LiNiGaF6 (P4_2nm, tetragonal) by r²SCAN+U => volume 10.6 Å³ per atom
CaLa2MgNi (P4/mmm) by r²SCAN => mean atoms-in-molecules (AIM) basin volume for Ca 23.7 Å^3, mean atoms-in-molecules (AIM) basin volume for La 35.8 Å^3, mean atoms-in-molecules (AIM) basin volume for Mg 20.7 Å^3, mean atoms-in-molecules (AIM) basin volume for Ni 39.6 Å^3
La4PtN2Te2 (C2/m, monoclinic) by r²SCAN+rVV10 shifted to the HSE06 gap => zero-frequency electronic refractive index 3.16, optical dielectric constant 9.98, refractive index at 589 nm 3.60, long-wavelength Δn 0.243, refractive-index anisotropy at 589 nm 0.448, photon energy at which the direct absorption coefficient reaches 1 μm⁻¹ 1.36 eV
La2RhAg (R3m, rhombohedral) by r²SCAN => ⟨ε2^inter⟩ (800–2500 nm) 32
BaNi2As2 (C2/c, monoclinic) by r²SCAN => Ni–As nearest-neighbor distance 2.30 Å, Ba–As nearest-neighbor distance 3.28 Å
C8H24As6BiN2RbS12 (R-3, rhombohedral) by r²SCAN+rVV10 => formation energy from the elements -0.24 eV atom⁻¹
Ir3Ge7-type trimolybdenum heptaantimonide by r²SCAN => ratio of absorption cross-section to particle volume for a small sphere suspended in water at wavelengths of 400 to 700 nm 6.1 μm²/μm³, ratio of absorption cross-section to particle volume for a small sphere suspended in water at wavelengths of 700 to 1350 nm 2.5 μm²/μm³
CsPN2 (C2/c, monoclinic) by r²SCAN => mean net atomic charge of Cs from Bader analysis 0.86 e, mean net atomic charge of P from Bader analysis 3.48 e, mean net atomic charge of N from Bader analysis -2.17 e